DFT results

HSE06+D3 run on monoclinic Pt₃SeS₅ (No. 8), two-dimensional crystal, 1 layer finished: calculated E_g^dir = 2.561 eV, hole effective mass (harmonic mean over directions) = 2.188 m₀
PBEsol run on Ti2BN (Cmcm), (100) surface, 6.2 Å film finished: density of states within about 0.2 eV of the Fermi energy = 0.576 states/eV per atom
HSEsol run on tetragonal NbSn₂(101) surface (No. 140), 8.6 Å film finished: density of states within about 0.2 eV of the Fermi energy = 0.355 states/eV per atom
HSE06 run on hexagonal NbMo₃C₂N₂ (No. 187), Va_C⁰, 32-atom cell finished: density of states within about 0.4 eV of the Fermi energy = 0.241 states/eV per atom